| crystal | symmetry | system | functional | remark | result |
|---|---|---|---|---|---|
| KVCl6 | F-43m | (110) surface, 13.6 Å film | DFT (PBEsol) | - | ionization energy 7.23 eV |
| Hf2NbMn3 | P4/mmm, #123 | - | r2SCAN meta-GGA | - | magnetic moment 0.35 μB per atom |
| Ba3Sr3As4P2 | P-62m, #189 | neutral copper interstitial (Cu_i), 36-atom supercell, referenced to the pure elements | DFT-LDA | doubtful: it includes the strain energy of another functional's geometry | formation energy 1.35 eV |
| Bi3AsSe2 | C2/c | (010) surface, 13.8 Å film | DFT (PBEsol) | - | surface energy 0.38 J/m² |
| RhIn2 | I4/mcm, #140 | neutral indium-on-rhodium antisite (In_Rh), 24-atom simulation cell | DFT (PBEsol) | - | density of states within about 0.4 eV of the Fermi level 0.473 states/eV per atom |
| Sr3PdSn3Bi2 (10-10) surface | P-62m, #189 | t_film = 21.2 Å | DFT (PBEsol) | - | density of states within about 0.2 eV of the Fermi level 0.420 states/eV per atom |
| Nb4NiAs | P4/mcc, #124 | titanium-for-niobium substitution (Ti_Nb), substituted fraction x = 1/16 | r2SCAN meta-GGA | - | lattice constant a 6.217 Å; lattice constant c 5.048 Å; mean distance from the doped site to its 5 nearest neighbours 2.670 Å; change in volume per atom -0.308 % |
| In3AlAs4 | Cm, #8 | iron-for-aluminum substitution (Fe_Al) (site 2 of 2), substituted fraction x = 1/6 | HSE06 hybrid DFT | - | substitution energy 1.58 eV |